Simulation summary

Sc3NiZn in Cmcm
functional: DFT (r2SCAN)
magnitude of C_Q(Zn): 3.28 MHz
highest NQR transition frequency for Zn: 0.984 MHz

Au1 Ga1 N2 Zr4 in P-6m2
functional: DFT (r2SCAN)
magnitude of C_Q(N): 0.220 MHz
highest NQR transition frequency for N: 0.165 MHz